* NaAgPtH4 (I-4m2): DFT-PBEsol (remark: doubtful: the cell and its end members may not have kept one structure) Na2PtH4–Ag2PtH4 mixing energy (I4/mmm endmembers as reference) 17.97 meV per atom